DFT results

formula & symmetry & system & method & remark & result \\
\hline
alpha-quartz germanium oxide & - & point defect Ti_Ge, net magnetization 1 μB (q = +1), 0 μB (q = 0) & DFT-HSE06 & the same atoms are lower as another defect & (1+/0) level relative to the valence band maximum 0.26 eV; (1+/0) level's depth below the conduction band minimum 5.32 eV \\
short-circuited LaNiO3(001)/HfO2(001)/LaNiO3(001) capacitor with a polar Pca2_1 film and LaO-terminated electrodes & - & film of 8 cation planes, cubic perovskite LaNiO3 strained to match the film, sharp interfaces with a single domain, polarization referenced to cubic fluorite & LDA on r²SCAN+rVV10 geometries & the same calculation in HSE06 missed its lab check; the electrode is strained by up to 6.6%; an electrode reconstructed & Schottky barrier for electrons ΦBn (P away from the contact) 2.97 eV; φBn at the interface where P points from the film into the electrode 2.63 eV; hole injection barrier at the electrode from which the polarization points away 1.29 eV; hole barrier height for polarization directed toward the interface 1.63 eV \\
the reaction CH3CH2CH3* → CH3CH2CH2* + H* on Pt(111) & - & - & rev-vdW-DF2 & this method missed its lab check & activation barrier relative to the adsorbed reactant 0.64 eV; transition-state energy relative to the gas-phase reactant 0.21 eV \\
gas-phase TS for protolytic formation of Ta(CH3CH2O)(CH3)2Cl2 from Ta(CH3)3Cl2 and CH3CH2OH with release of CH4 & - & singlet reaction channel & ωB97X-D3(BJ) & - & interatomic distance R(Ta-C) of the cleaving bond 2.38 angstrom; bond order (Mayer) of the Ta–C bond undergoing cleavage 0.70; interatomic distance R(H-O) of the cleaving bond 1.13 angstrom; bond order (Mayer) of the H–O bond undergoing cleavage 0.51; interatomic distance R(Ta-O) of the incipient bond 2.08 angstrom; Mayer bond order of the incipient Ta···O bond 0.61 \\
fluorinated β-Ga2O3(010), with 11.6 F per nm² & - & ligand transfer F* + AlCl(CH3)2 → Cl* + AlF(CH3)2, which hands Cl to a top Ga atom (originally bonded to 3 F and 2 O; already with 2 Cl in place of as many F), 1.37 nm² cell & HSE06-D3(BJ)//r²SCAN+rVV10 & not checked against measurements; the surface is metastable, as it has a lower form & energy of the most stable bound state found, relative to the separated reactants -2.75 eV \\
a parallel bilayer of GaSe-type AlSe sliding from AbbA BccB to AbbA CaaC stacking & - & sites lettered from the bottom, anions in capitals & DFT (LDA) & not checked against measurements & a (fixed at the monolayer value) 3.696 angstrom; change in the vacuum-to-vacuum electric potential difference, top minus bottom 2.8 mV; reversible 2D polarisation P⊥ (half the absolute change in perpendicular dipole moment per unit area) 0.012 pC/m; energy barrier for interlayer sliding 12.21 meV per unit cell; interlayer sliding barrier per unit area 1.033 meV/Å²; maximum interlayer shear stress 248 MPa \\
Pt_6/θ-TaN(0001) with 1 ML NH occupying the next N sites & - & unreacted adsorbed state & DFT-PBEsol & the same calculation in r2SCAN+rVV10 missed its lab check; a lower flat form between the capping groups may have been missed; a larger cell may hold a lower, longer shape; rests on an intact structure that is metastable against reacting with the surface; an idealized termination & energy of the heaped or upright form relative to the flat-lying form -0.82 eV \\
SiHI2 adsorbed on Si-terminated PtSi(011) (axes b < a < c) with 15.8 Si per nm² adsorbed beforehand & - & surface cell area 1.58 nm² & rev-vdW-DF2 & this method missed its lab check on clean surfaces; the surface itself rearranges; the search may have missed a lower arrangement of the layer & reaction energy to form it from the gases HI, SiH4 and H2 -2.58 eV; ΔΔE_ads vs. clean surface (positive = weaker binding) 0.06 eV \\
alpha-Al2O3 & R-3c & Zn on Al's site next to a vacancy of O, charge +2, spin 1/2, about C1 symmetry & DD-PBE0 on HSE06 geometries & - & total net spin on aluminum atoms -0.02 electrons; total net spin on oxygen atoms 0.90 electrons; total net spin on zinc atoms 0.12 electrons \\
a-MgSiO3 & - & one He atom & rev-vdW-DF2 on r²SCAN+rVV10 geometries & not checked against measurements; a learned potential made the glass & median activation energy of permeability for 5 model cells (peak of the lowest-barrier path across the glass, gas-phase reference) 1.06 eV; median migration energy Em of 5 model cells (deepest site to the peak of the lowest-barrier path across the glass) 1.00 eV \\
[VOF2(OH)2]²⁻ anion in water & - & distorted trigonal bipyramidal, doublet & ωB97M-V/SMD//B3LYP-D4 with no outer waters & - & HOMO level -8.478 eV; lowest unoccupied molecular orbital (LUMO) energy (state may be diffuse) 0.969 eV; continuum solvation energy -917.6 kJ/mol; magnitude of the dipole moment with the center of mass as origin 3.86 D \\
decomposition of HCOOH* to HCOO* + H* over Ru(0001) in the presence of coadsorbed cyclopentadienyl (Cp) at 1.9 nm⁻² & - & surface cell area 1.59 nm² & RPBE//rev-vdW-DF2 & any barrier to entering the layer is left out & transition-state energy relative to the gas-phase reactant 0.25 eV \\
single NbOBr2 sheet adopting the NbOI2 crystal structure & - & subjected to -1% biaxial strain, after structural optimization of a polar input geometry & DFT-PBEsol & not checked against measurements & σ^2D along the metal–oxygen chain axis (positive if tensile) -1.20 N/m; 2D stress along the halide-bridging axis, tensile taken as positive -0.73 N/m \\
surface-bound Mo(HCl)(NH2)Cl4 on (001)-oriented, Mo/N-terminated beta-phase Mo2N & - & - & rev-vdW-DF2 & this method missed its lab check; some starts fell apart, so it may be short-lived & ΔEf [Mo(s), HCl(g), NH3(g), H2(g) reference] -5.24 eV \\
amorphous Ga-Zn oxide (Ga:Zn = 1:1) & - & O atom (bonded to 1 Ga and 2 Zn; to 1 Ga and 3 Zn without the defect; 3.74 Å from the defect) at interstitial H (charge -1; as a hydroxyl; nearest metals Zn at 2.4 Å, Ga at 2.5 Å, Ga at 2.6 Å, Zn at 2.7 Å and Ga at 3.0 Å) & LAK on r²SCAN geometries & such values missed their lab check; a learned potential made the glass; metals trap two of the electrons; includes a lasting rearrangement of the glass & nuclear quadrupole coupling constant C_Q of ¹⁷O 4.24 MHz \\
Al-doped rutile TiO2 with 2 Al replacing Ti and 1 O vacancy per 8 formula units & - & film orientation: (101), strain: 50% of that for lattice match to IrO2, configuration: lowest-energy found, space group: P1, axes: ideal rutile & r²SCAN+rVV10 & not checked against measurements; the film keeps a shear from its dopants' order & cell length a 4.561 angstrom; b-axis length 4.504 angstrom; c 2.956 angstrom \\
Si dangling bond bonded to two Si atoms and one Ge atom near the SiO2/strained Si0.5Ge0.5(001) interface, Si0.5Ge0.5 at the in-plane lattice constant of Si & - & 0.8 Å into the Si0.5Ge0.5 from interface 2, total charge 0, reaction: Si-H + NH3 → Si-NH2 + H2 & HSE06 + transition-state theory with a kT/h prefactor & one path at one site in one model; may include a change elsewhere in the stack; not checked against measurements & log10(kf/s⁻¹) with zero-point energy correction at 125 °C 4.2; log10(kf/s⁻¹) with zero-point energy correction at 400 °C 8.0; log10(k_rev/s⁻¹) with zero-point energy correction at 125 °C 2.3; log10(k_rev/s⁻¹) with zero-point energy correction at 400 °C 6.9 \\
amorphous InGaZnO4 with a surface OH density of 6.9 nm⁻² & - & band of the O-H stretch of OH bonded to Ga (one mode per cell) at the reacting site before the step O-SiH2(NEt2)* + H2O → O-SiH2(OH)* + HNEt2 (earlier: SiH2(NEt2)2 binds at O-H and loses NEt2 as HNEt2), cell area 1.2 nm² & rev-vdW-DF2 & such values missed their lab check in r2SCAN+rVV10; one small patch, and a learned potential made the glass & harmonic frequency 3662 cm⁻¹ \\
zinc-blende boron arsenide & - & point defect Cr_B, net magnetization 2 μB (q = +1), 3 μB (q = 0) & DD-r²SCAN & may be a broken-symmetry spin state & offset ΔQ of the potential energy curve minima for charge states +1 and 0 2.66 amu^½ Å; maximum displacement of any atom between the q = +1 and q = 0 geometries 0.20 angstrom \\
Zr interstitial in a-Ni60Nb40 & - & largest interstitial voids as initial sites, relaxed, arithmetic mean over sites & DFT-r2SCAN & this method missed its lab check; a learned potential made the glass; other atoms move most in some hops; single hops understate the barrier to diffusion & activation energy of the lowest-barrier elementary jump 1.55 eV \\
cubic indium(III) arsenide & F-43m & point defect Cd_In, in the q = -1 charge state & DFT-PBEsol & the host's gap nearly or wholly closes in this functional & Cd–As bond-stretching force constant (4 nearest As neighbours) 4.3 eV/Å² \\
amorphous Si3N4 substrate covered with NH2 at 4.3 per nm² and NH at 4.3 per nm² & - & etch step (*N)3Si(OH) + H2O(g) → (*N)2Si(OH)2 + *NH (H2O breaking the Si-N back bond), Si site with initial bond lengths Si-O 1.65 Å and Si-N 1.73, 1.78, 1.79 Å, breaking the 1.79 Å bond, 1.16 nm² cell & HSE06-D3(BJ)//r²SCAN+rVV10 & not checked against measurements; one patch of a glass that a learned potential made; one site of one small amorphous model; the surface is metastable, as it has a lower form & reactant adsorption energy (negative if bound) -0.81 eV \\
4H-SiC & P63mc & C on Si's site next to Cl on C's site, 4H polytype, charge +2, spin 1/2, on the hexagonal site of Si and the quasi-cubic site of C, about Cs symmetry, nucleus: Si with 4 C at 1.87 to 1.92 Å, 2.8 Å from the atom with the most spin, mean of 2 alike & DFT-HSE06 & the isotropic part lacks core polarization & ²⁹Si A-tensor principal component of least magnitude -16.5 MHz; intermediate-magnitude principal value of the ²⁹Si hyperfine tensor -16.9 MHz; ²⁹Si A-tensor eigenvalue of greatest magnitude -21.5 MHz \\
wurtzite aluminum nitride & - & Ca_Al-V_N, net magnetization 0 μB (q = 0), 1 μB (q = -1) & HISS + one-dimensional multiphonon theory with HSE06 coupling & from an extrapolated curve; such values missed their lab check badly, and real capture can be far faster & electron capture cross section by direct multiphonon emission at room temperature for the defect in charge state 0 7.4e-17 cm² \\